Relaxed structures from a DFT study of the reaction O-H* + Zr(OMe)4 → O-Zr(OMe)3* + MeOH (first ligand exchange) on hydroxylated α-Al2O3(0001), with 15.3 bridging OH per nm²

They can include metastable forms, forms that only their symmetry keeps from distorting, and reference structures, such as a clean host or a free molecule. Many lattices were held, and may come from another functional. Learned potentials proposed many of the starting structures, and made any amorphous part.

A slab (49 Al, 3 C, 29 H, 87 O and 1 Zr atoms), relaxed in r2SCAN+rVV10 with the first 35 atoms held:
169
Lattice="12.5758 0 0 -6.2879 10.891 0 0 0 25" pbc="T T F"
Al 0.001 0 6
Al 8.085 1.556 6
Al 3.594 3.112 6
Al -0.897 4.668 6
Al 7.187 6.224 6
Al 2.696 7.78 6
Al -1.796 9.335 6
O 11.002 0.59 6.137
O 1.299 1.069 6.137
O 3.871 1.453 6.137
O 6.511 2.146 6.137
O 9.383 2.625 6.137
O -0.621 3.009 6.137
O 2.019 3.702 6.137
O 4.892 4.181 6.137
O 7.464 4.565 6.137
O -2.472 5.258 6.137
O 0.401 5.737 6.137
O 2.972 6.121 6.137
O 5.612 6.814 6.137
O -4.091 7.293 6.137
O -1.519 7.677 6.137
O 1.121 8.369 6.137
O 3.994 8.848 6.137
O 6.565 9.233 6.137
O -3.37 9.925 6.137
O -0.498 10.404 6.137
O 2.074 10.788 6.137
Al 5.39 1.038 7.002
Al 0.899 2.594 7.002
Al 8.984 4.149 7.002
Al 4.492 5.705 7.002
Al 0.001 7.261 7.002
Al -4.49 8.817 7.002
Al 3.594 10.373 7.002
Al 2.694 0.516 7.28
Al 10.779 2.073 7.28
Al 6.291 3.63 7.277
Al 1.797 5.191 7.274
Al -2.694 6.744 7.278
Al 5.391 8.298 7.28
Al 0.899 9.854 7.28
O 4.272 0.07 8.285
O 6.785 0.559 8.278
O 9.599 0.931 8.279
O -0.215 1.621 8.283
O 2.294 2.114 8.278
O 5.105 2.486 8.279
O 7.871 3.175 8.281
O 10.384 3.666 8.279
O 0.613 4.041 8.275
O 3.381 4.733 8.268
O 5.894 5.224 8.275
O 8.704 5.596 8.278
O -1.117 6.292 8.274
O 1.398 6.785 8.273
O 4.214 7.156 8.27
O 6.974 7.845 8.279
O -3.094 8.341 8.277
O -0.287 8.715 8.276
O 2.479 9.403 8.277
O 4.992 9.893 8.278
O -4.776 10.268 8.281
Al 3.594 3.116 9.131
Al -0.901 4.669 9.142
Al 8.086 1.55 9.154
Al 7.197 6.221 9.152
Al 2.702 7.786 9.156
Al -1.801 9.336 9.157
Al 6.286 10.885 9.155
Al 5.383 1.036 9.613
Al 0.896 2.585 9.6
Al 8.984 4.143 9.612
Al 4.509 5.71 9.59
Al -0.008 7.278 9.599
Al -4.495 8.814 9.614
Al 3.588 10.365 9.616
O 2.202 3.618 10.443
O 0.203 5.629 10.433
O 2.984 6.346 10.415
O 8.357 0.122 10.461
O 11.185 0.471 10.47
O 1.102 0.962 10.478
O 3.846 1.68 10.469
O 6.692 2.033 10.466
O 9.202 2.517 10.472
O -0.603 3.22 10.484
O 4.707 4.073 10.454
O 7.467 4.784 10.462
O -2.278 5.131 10.465
O 5.809 6.694 10.456
O 8.309 7.18 10.463
O -1.525 7.905 10.457
O 1.303 8.255 10.458
O 3.799 8.734 10.464
O 6.558 9.444 10.468
O -3.194 9.814 10.474
O -0.691 10.3 10.468
Al 1.801 5.255 11.274
Al 2.677 0.515 11.411
Al 10.784 2.062 11.402
Al 6.296 3.625 11.391
Al -2.677 6.735 11.386
Al 5.374 8.269 11.402
Al 0.901 9.849 11.389
Al 8.062 1.572 11.725
Al 3.588 3.122 11.677
Al -0.892 4.675 11.711
Al 7.178 6.238 11.717
Al -1.822 9.366 11.731
Al 6.243 10.856 11.723
Al 2.644 7.771 11.756
O 4.216 7.299 12.526
O 4.038 0.005 12.622
O 6.934 0.441 12.603
O 9.602 1.105 12.567
O 2.348 2.103 12.576
O 5.098 2.652 12.558
O 7.657 3.096 12.626
H 1.084 3.382 12.584
O -1.985 3.546 12.624
O 0.705 4.283 12.613
O 3.23 4.667 12.594
O 6.032 5.109 12.588
H 3.998 5.279 12.567
O 8.721 5.755 12.565
O -1.286 6.2 12.594
O 1.595 6.588 12.601
H -0.537 6.824 12.625
O 6.769 7.748 12.626
O -2.931 8.212 12.612
O -0.279 8.876 12.56
O 2.255 9.309 12.627
O 5.112 9.741 12.597
O -4.777 10.451 12.577
H 4.78 0.632 12.674
O -0.457 1.459 12.674
H 8.401 3.724 12.655
H 7.52 8.366 12.655
H 3.03 9.898 12.657
H 0.394 1.902 12.766
H 7.308 0.154 13.44
H 6.366 4.842 13.448
H -2.538 7.936 13.446
H 9.766 1.338 13.482
H 2.495 2.203 13.539
H 5.22 2.881 13.481
H -1.603 3.282 13.466
H 8.874 6.025 13.472
H 4.273 7.317 13.487
H -0.073 9.064 13.476
H 5.428 9.445 13.454
H -4.581 10.671 13.489
Zr 1.854 5.419 14.274
O 2.192 3.483 14.912
O 3.449 6.262 15.116
H -1.725 5.656 15.221
H 5.515 6.301 15.166
O 0.312 5.896 15.366
H 4.767 4.766 15.684
C 4.657 5.863 15.699
H -1.177 7.265 15.74
C -0.969 6.187 15.817
H 1.171 1.945 15.855
C 1.702 2.882 16.086
H 1 3.534 16.627
H 4.711 6.191 16.745
H 2.525 2.636 16.771
H -1.087 5.901 16.87
